| Crystal | Symmetry | System | Theory | Result |
|---|---|---|---|---|
| trigonal Al3PAs2 | P3m1, No. 156 | - | PBE | electron band mass 0.33 m_e |
| tetragonal AuAg9In2 | P4/mmm, No. 123 | +2.4% biaxial strain in the (100) plane, other dimensions held | MACE-MPA-0 (machine-learned potential) | E(ε) − E(0) 9.770 meV/atom; average in-plane stress (tensile positive) 3.249 GPa |
| InB7P8 | Pmm2 | - | LDA | average DOS within approximately ±0.4 eV of the Fermi level 0.079 states/eV per atom |
| Si3Ge5 | Pmm2 | - | r2SCAN | maximum first-shell Ge–neighbour separation r_max 2.445 Å |
| orthorhombic PtNi2 | Immm, No. 71 | - | PET-OMat-S (machine-learned potential) | average volume per atom 12.5 Å3/atom |
| monoclinic CdZnSi2O6 | C2/c, No. 15 | - | HSE06@PBE | calculated VBM–CBM gap 4.63 eV |
| LaLuAl2O6 | P4/mmm | - | PBE | E_f -3.22 eV per atom |
| tetragonal Ca5OSe4 | I4/mmm, No. 139 | - | PBE+D3 | E_f -2.14 eV per atom |